Q: What does PBEsol with the coupling to phonons give for Pt2YKAs2 [P6_3/mmc]?
A: The Sommerfeld coefficient is 15.18 mJ/(mol K²).

Task: estimate the r²SCAN result for CaSnAs2O8 [C2/m].
Answer: formation energy -1.9 eV per atom